First-principles data

Crystal  Symmetry  Case  Functional  Result
kyawthuite (BiSbO₄)  -  -  r2SCAN  high-frequency dielectric constant ε∞ (r2SCAN) 4.95
cubic CsK₂Sb  -  -  r2SCAN  volume 40.3 Å3/atom
monoclinic AlTaO₄  P2/c  temperature: 300  r2SCAN  4-phonon to total scattering rate ratio for heat-carrying modes (phonon BTE, r2SCAN, 300 K) 3 %; phonon mean-free-path at a normalised accumulated thermal conductivity of 0.5 at 300 K (Peierls–Boltzmann equation, r²SCAN) 48.8 nm
hexagonal BaAu₂H₂  P-6m2  -  PBEsol  square-wire resistivity ρ (w = 8 nm, T = 300 K) 49.3 μΩ cm